First-principles data

According to HSE06, the (100) surface plane of Cs2MgCl4 (space group I4/mmm, no. 139) (d_slab = 12.6 Å) has a mean nearest-neighbour (NN) spacing of 2.791 Å, an extent of the slab's atomic coordinates along the surface normal of 10.43 Å and a minimum nearest-neighbour distance of 2.429 Å.